* MgScTa (space group P3m1): HSE12 Θ_D (elastic) 307.4 K
* Ca2SnSe3 (space group P-3m1): GGA-PBEsol Θ_D (elastic) 291.3 K
* orthorhombic MoW₂TaAs₄ (space group Pmm2, No. 25): GGA-PBEsol Θ_D (elastic) 400.7 K
* orthorhombic TaLaN₂O (space group Pmc2₁, No. 26): GGA-PBEsol Θ_D (elastic) 463.1 K
* Y2SH4 (space group R-3m): LDA Θ_D (elastic) 575.9 K
* rhombohedral SnCoCl₆ (space group R3̄, No. 148): r²SCAN Θ_D (elastic) 293.3 K
* YSc2Rh3Ni3In3 (space group Imm2): SevenNet-l3i5 (machine-learned potential) Θ_D (elastic) 258.5 K
* monoclinic LuH₂S₂Cl (space group P2₁/m, No. 11): GGA-PBEsol Θ_D (elastic) 191.3 K